crystal; system; method; remark; result
Sc substituting for Al at the 180° domain wall on (10-10) in wurtzite AlN; the zigzag inversion boundary IDB*, at +4% biaxial strain across the polar axis, charge 0, one defect per 94 Å² of wall, wall moving held flat; LDA on r2SCAN+rVV10 geometries; not checked against measurements; "barrier for the wall to step through the defect (easier direction) 1.664 eV; barrier for the wall to step through the defect (harder direction) 1.841 eV; highest overall climb for the wall to pass the defect (easier direction) 1.987 eV; highest overall climb for the wall to pass the defect (harder direction) 1.993 eV; barrier for the same area of wall without the defect 1.817 eV"
paired Y_Hf and V_O at the 180° DW on (010) in o-Hf0.5Zr0.5O2 (Pca2_1); with the tetragonal pattern reversed and the polar layers in register, which is locally Pbca, cations ordered in planes that alternate along c, charge +1, defect at (0, 0, 0) and (0.25, -0.25, -0.25) of the non-polar parent's cell, 3-fold O site, one defect per 53 Å² of wall, wall moving with oxygen crossing the cation plane; HSE06 on r2SCAN+rVV10 geometries; "not checked against measurements; the defect partly reverses its neighbours; the defect changes its form as the wall passes; a layer can be half reversed, so the wall's places are only nominal; the defect's form is only metastable; a lower path may be missing; a well on the path isn't counted; an upper bound; uncorrected for its images' field, which can attract the wall"; "barrier for the wall to step through the defect (easier direction) 1.349 eV; barrier for the wall to step through the defect (harder direction) 1.356 eV; highest overall climb for the wall to pass the defect (easier direction) 1.395 eV; highest overall climb for the wall to pass the defect (harder direction) 1.508 eV"
N on the O sublattice at the 180° domain boundary on (100) in polar orthorhombic HfO2 (Pca2_1, No. 29); with the tetragonal pattern reversed and the polar layers in register, charge -1, defect at (0.25, 0.25, 0.25) of the non-polar parent's cell, 4-fold O site, one defect per 51 Å² of wall, wall moving with oxygen crossing the cation plane; HSE06 on r2SCAN+rVV10 geometries; "not checked against measurements; uncorrected for its images' field, which can attract the wall"; "barrier for the wall to step through the defect (easier direction) 0.054 eV; barrier for the wall to step through the defect (harder direction) 0.189 eV; highest overall climb for the wall to pass the defect (easier direction) 0.256 eV; highest overall climb for the wall to pass the defect (harder direction) 0.258 eV"
Si on the Hf sublattice at the 180° domain boundary on (010) in polar orthorhombic HfO2 (Pca2_1, No. 29); with the tetragonal pattern reversed and the polar layers in register, which is locally Pbca, charge 0, defect at (0, 0, 0) of the non-polar parent's cell, one defect per 106 Å² of wall, wall moving with oxygen crossing the cation plane; PBEsol on r2SCAN+rVV10 geometries; not checked against measurements; "barrier for the wall to step through the defect (easier direction) 0.947 eV; barrier for the wall to step through the defect (harder direction) 1.316 eV; highest overall climb for the wall to pass the defect (easier direction) 1.731 eV; highest overall climb for the wall to pass the defect (harder direction) 1.739 eV; barrier for the same area of wall without the defect 1.488 eV"
Yb substituting for Al at the 180° domain wall on (10-10) in wurtzite AlN; the zigzag inversion boundary IDB*, charge 0, one defect per 185 Å² of wall, wall moving held flat; LDA on r2SCAN+rVV10 geometries; not checked against measurements; "barrier for the wall to step through the defect (easier direction) 5.710 eV; barrier for the wall to step through the defect (harder direction) 5.857 eV; highest overall climb for the wall to pass the defect (easier direction) 5.864 eV; highest overall climb for the wall to pass the defect (harder direction) 5.865 eV; barrier for the same area of wall without the defect 5.791 eV"
Gd in place of Zr at the 180° domain wall on (100) in polar orthorhombic (Pca21) ZrO2; with the tetragonal pattern reversed and the polar layers in register, charge -1, defect at (0, 0, 0) of the non-polar parent's cell, one defect per 51 Å² of wall, wall moving with oxygen crossing the cation plane; r2SCAN on r2SCAN+rVV10 geometries; "not checked against measurements; uncorrected for its images' field, which can attract the wall"; "barrier for the wall to step through the defect (easier direction) 0.021 eV; barrier for the wall to step through the defect (harder direction) 0.199 eV; highest overall climb for the wall to pass the defect (easier direction) 0.268 eV; highest overall climb for the wall to pass the defect (harder direction) 0.269 eV"
Zr on the Hf sublattice at the 180° domain boundary on (110) in polar orthorhombic Hf0.5Zr0.5O2 (Pca2_1, No. 29); with the tetragonal pattern reversed and the polar layers in register, cations ordered in planes that alternate along c, charge 0, defect at (0, 0, 0) of the non-polar parent's cell, one defect per 74 Å² of wall, wall moving with oxygen crossing the cation plane; HSE06 on r2SCAN+rVV10 geometries; "not checked against measurements; depends on the cell's width"; "barrier for the wall to step through the defect (easier direction) 0.254 eV; barrier for the wall to step through the defect (harder direction) 0.255 eV; highest overall climb for the wall to pass the defect (easier direction) 0.284 eV; highest overall climb for the wall to pass the defect (harder direction) 0.285 eV; barrier for the same area of wall without the defect 0.283 eV"
paired La_Hf and V_O at the 180° DW on (010) in o-Hf0.5Zr0.5O2 (Pca2_1); with the tetragonal pattern reversed and the polar layers in register, which is locally Pbca, cations ordered in planes that alternate along c, charge +1, defect at (0, 0, 0) and (0.25, -0.25, 0.25) of the non-polar parent's cell, 3-fold O site, one defect per 53 Å² of wall, wall moving with oxygen crossing the cation plane; HSE06 on r2SCAN+rVV10 geometries; "not checked against measurements; the defect's form is only metastable; uncorrected for its images' field, which can attract the wall"; "barrier for the wall to step through the defect (easier direction) 0.764 eV; barrier for the wall to step through the defect (harder direction) 0.938 eV; highest overall climb for the wall to pass the defect (easier direction) 1.019 eV; highest overall climb for the wall to pass the defect (harder direction) 1.083 eV"
Ga in place of Al at the 180° domain wall on (21-30) in wurtzite AlN; an IDB* with a kink every 2½ cells, whose step moves those kinks, charge 0, one defect per 123 Å² of wall; r2SCAN+rVV10; not checked against measurements; "barrier for the wall to step through the defect (easier direction) 1.507 eV; barrier for the wall to step through the defect (harder direction) 1.507 eV; highest overall climb for the wall to pass the defect (easier direction) 1.640 eV; highest overall climb for the wall to pass the defect (harder direction) 1.640 eV; barrier for the same area of wall without the defect 1.518 eV"
nitrogen vacancy point defect sitting on the 180° wall between polar domains, wall plane (21-30), in AlN with the wurtzite (B4) structure; an IDB* with a kink every 2½ cells, whose step moves those kinks, at +4% biaxial strain across the polar axis, charge +1, one defect per 83 Å² of wall; PBEsol on r2SCAN+rVV10 geometries; "not checked against measurements; uncorrected for its images' field, which can attract the wall"; "barrier for the wall to step through the defect (easier direction) 0.315 eV; barrier for the wall to step through the defect (harder direction) 0.317 eV; highest overall climb for the wall to pass the defect (easier direction) 0.723 eV; highest overall climb for the wall to pass the defect (harder direction) 0.739 eV"
Y on the Hf sublattice at the 180° domain boundary on (100) in polar orthorhombic HfO2 (Pca2_1, No. 29); with the tetragonal pattern kept and the polar layers in register, charge -1, defect at (0.5, 0, 0.5) of the non-polar parent's cell, one defect per 51 Å² of wall, wall moving with oxygen staying in its cation tetrahedron; r2SCAN on r2SCAN+rVV10 geometries; "not checked against measurements; the fixed cell favours places midway through a step; depends on the cell's width; uncorrected for its images' field, which can attract the wall"; "barrier for the wall to step through the defect (easier direction) 0.227 eV; barrier for the wall to step through the defect (harder direction) 0.230 eV; highest overall climb for the wall to pass the defect (easier direction) 0.361 eV; highest overall climb for the wall to pass the defect (harder direction) 0.364 eV"
Al in place of Hf paired with a vacancy of O at the 180° domain wall on (010) in polar orthorhombic (Pca21) Hf0.5Zr0.5O2; with the tetragonal pattern reversed and the polar layers in register, which is locally Pbca, cations ordered in planes that alternate along c, charge +1, defect at (0, 0, 0) and (-0.25, -0.25, 0.25) of the non-polar parent's cell, 3-fold O site, one defect per 53 Å² of wall, wall moving with oxygen crossing the cation plane; PBEsol on r2SCAN+rVV10 geometries; "not checked against measurements; uncorrected for its images' field, which can attract the wall"; "barrier for the wall to step through the defect (easier direction) 0.456 eV; barrier for the wall to step through the defect (harder direction) 0.467 eV; highest overall climb for the wall to pass the defect (easier direction) 0.983 eV; highest overall climb for the wall to pass the defect (harder direction) 1.018 eV"
Lu in place of Al at the 180° domain wall on (21-30) in wurtzite AlN; an IDB* with a kink every 2½ cells, whose step moves those kinks, charge 0, one defect per 82 Å² of wall; r2SCAN on r2SCAN+rVV10 geometries; not checked against measurements; "barrier for the wall to step through the defect (easier direction) 0.832 eV; barrier for the wall to step through the defect (harder direction) 0.855 eV; highest overall climb for the wall to pass the defect (easier direction) 1.136 eV; highest overall climb for the wall to pass the defect (harder direction) 1.156 eV; barrier for the same area of wall without the defect 1.027 eV"
K substituting for Pb at the 180° domain wall on (100) in tetragonal PbTiO3; with a and b clamped to SrTiO3, charge -1, defect at (0, 0, 0) of the non-polar parent's cell, one defect per 65 Å² of wall, wall moving held flat; PBEsol on r2SCAN+rVV10 geometries; "not checked against measurements; uncorrected for its images' field, which can attract the wall"; "barrier for the wall to step through the defect (easier direction) 0.247 eV; barrier for the wall to step through the defect (harder direction) 0.378 eV; highest overall climb for the wall to pass the defect (easier direction) 0.476 eV; highest overall climb for the wall to pass the defect (harder direction) 0.476 eV"
Ti on the Hf sublattice at the 180° domain boundary on (010) in polar orthorhombic Hf0.5Zr0.5O2 (Pca2_1, No. 29); with the tetragonal pattern reversed and the polar layers in register, which is locally Pbca, cations ordered in planes that alternate along c, charge 0, defect at (0, 0, 0) of the non-polar parent's cell, one defect per 53 Å² of wall, wall moving with oxygen crossing the cation plane; LDA on r2SCAN+rVV10 geometries; not checked against measurements; "barrier for the wall to step through the defect (easier direction) 0.654 eV; barrier for the wall to step through the defect (harder direction) 0.683 eV; highest overall climb for the wall to pass the defect (easier direction) 0.806 eV; highest overall climb for the wall to pass the defect (harder direction) 0.810 eV; barrier for the same area of wall without the defect 0.766 eV"
La in place of Zr paired with a vacancy of O at the 180° domain wall on (010) in polar orthorhombic (Pca21) ZrO2; with the tetragonal pattern reversed and the polar layers in register, which is locally Pbca, charge +1, defect at (0, 0, 0) and (0.25, -0.25, 0.25) of the non-polar parent's cell, 3-fold O site, one defect per 54 Å² of wall, wall moving with oxygen crossing the cation plane; HSE06 on r2SCAN+rVV10 geometries; "not checked against measurements; the defect's form is only metastable; uncorrected for its images' field, which can attract the wall"; "barrier for the wall to step through the defect (easier direction) 0.698 eV; barrier for the wall to step through the defect (harder direction) 0.851 eV; highest overall climb for the wall to pass the defect (easier direction) 0.928 eV; highest overall climb for the wall to pass the defect (harder direction) 0.995 eV"
In in place of Al at the 180° domain wall on (21-30) in wurtzite AlN; an IDB* with a kink every 2½ cells, whose step moves those kinks, charge 0, one defect per 82 Å² of wall; LDA on r2SCAN+rVV10 geometries; not checked against measurements; "barrier for the wall to step through the defect (easier direction) 0.919 eV; barrier for the wall to step through the defect (harder direction) 0.930 eV; highest overall climb for the wall to pass the defect (easier direction) 1.220 eV; highest overall climb for the wall to pass the defect (harder direction) 1.227 eV; barrier for the same area of wall without the defect 0.976 eV"
Hf in place of Ga at the 180° domain wall on (10-10) in wurtzite GaN; the zigzag inversion boundary IDB*, charge +1, one defect per 99 Å² of wall, wall moving held flat; PBEsol on r2SCAN+rVV10 geometries; "not checked against measurements; uncorrected for its images' field, which can attract the wall"; "barrier for the wall to step through the defect (easier direction) 2.876 eV; barrier for the wall to step through the defect (harder direction) 2.905 eV; highest overall climb for the wall to pass the defect (easier direction) 3.387 eV; highest overall climb for the wall to pass the defect (harder direction) 3.424 eV"
As substituting for N at the 180° domain wall on (10-10) in wurtzite AlN; the zigzag inversion boundary IDB*, charge 0, one defect per 185 Å² of wall, wall moving held flat; PBEsol on r2SCAN+rVV10 geometries; not checked against measurements; "barrier for the wall to step through the defect (easier direction) 5.432 eV; barrier for the wall to step through the defect (harder direction) 5.536 eV; highest overall climb for the wall to pass the defect (easier direction) 5.640 eV; highest overall climb for the wall to pass the defect (harder direction) 5.649 eV; barrier for the same area of wall without the defect 5.594 eV"
B substituting for Al at the 180° domain wall on (10-10) in wurtzite AlN; the zigzag inversion boundary IDB*, at +4% biaxial strain across the polar axis, charge 0, one defect per 94 Å² of wall, wall moving held flat; r2SCAN on r2SCAN+rVV10 geometries; "not checked against measurements; the path didn't fully converge"; "barrier for the wall to step through the defect (easier direction) 1.947 eV; barrier for the wall to step through the defect (harder direction) 1.966 eV; highest overall climb for the wall to pass the defect (easier direction) 2.096 eV; highest overall climb for the wall to pass the defect (harder direction) 2.096 eV"
O-site vacancy at the (010)-plane 180° domain wall in Pca2₁ orthorhombic HfO2; with the tetragonal pattern reversed and the polar layers in register, which is locally Pbca, charge 0, defect at (0.25, 0.25, 0.25) of the non-polar parent's cell, 4-fold O site, one defect per 53 Å² of wall, wall moving with oxygen staying in its cation tetrahedron; r2SCAN+rVV10; not checked against measurements; "barrier for the wall to step through the defect (easier direction) 2.116 eV; barrier for the wall to step through the defect (harder direction) 2.117 eV; highest overall climb for the wall to pass the defect (easier direction) 2.138 eV; highest overall climb for the wall to pass the defect (harder direction) 2.144 eV; barrier for the same area of wall without the defect 2.124 eV"
Ta in place of Hf paired with N in place of O at the 180° domain wall on (010) in polar orthorhombic (Pca21) Hf0.5Zr0.5O2; with the tetragonal pattern reversed and the polar layers in register, which is locally Pbca, cations ordered in planes that alternate along c, charge 0, defect at (0, 0, 0) and (0.25, -0.25, -0.25) of the non-polar parent's cell, 3-fold O site, one defect per 53 Å² of wall, wall moving with oxygen crossing the cation plane; PBEsol on r2SCAN+rVV10 geometries; not checked against measurements; "barrier for the wall to step through the defect (easier direction) 0.730 eV; barrier for the wall to step through the defect (harder direction) 1.002 eV; highest overall climb for the wall to pass the defect (easier direction) 0.736 eV; highest overall climb for the wall to pass the defect (harder direction) 1.062 eV; barrier for the same area of wall without the defect 0.729 eV"
Gd in place of Al at the 180° domain wall on (11-20) in wurtzite AlN; the armchair inversion boundary, charge 0, one defect per 107 Å² of wall, wall moving held flat; HSE06 on r2SCAN+rVV10 geometries; not checked against measurements; "barrier for the wall to step through the defect (easier direction) 1.835 eV; barrier for the wall to step through the defect (harder direction) 1.835 eV; highest overall climb for the wall to pass the defect (easier direction) 2.156 eV; highest overall climb for the wall to pass the defect (harder direction) 2.156 eV; barrier for the same area of wall without the defect 2.017 eV"
N on the O sublattice at the 180° domain boundary on (010) in polar orthorhombic Hf0.5Zr0.5O2 (Pca2_1, No. 29); with the tetragonal pattern reversed and the polar layers in register, which is locally Pbca, cations ordered in planes that alternate along c, at +1% biaxial strain across the polar axis, charge -1, defect at (0.25, 0.75, 0.25) of the non-polar parent's cell, 3-fold O site, one defect per 53 Å² of wall, wall moving with oxygen crossing the cation plane; HSE06 on r2SCAN+rVV10 geometries; "not checked against measurements; uncorrected for its images' field, which can attract the wall"; "barrier for the wall to step through the defect (easier direction) 0.898 eV; barrier for the wall to step through the defect (harder direction) 0.965 eV; highest overall climb for the wall to pass the defect (easier direction) 0.963 eV; highest overall climb for the wall to pass the defect (harder direction) 1.003 eV"